Simulation summary

Within RPBE, Co4 on θ-TaN(0001) terminated by a full NH layer in place of the next N (lowest-energy geometry found, no chemical reaction with the support) (remark: the same calculation in r2SCAN+rVV10 missed its lab check; rests on an intact structure that is metastable against reacting with the surface; an idealized termination) is found to have an energy to split into adsorbed clusters of 2 and 2 atoms of 1.67 eV.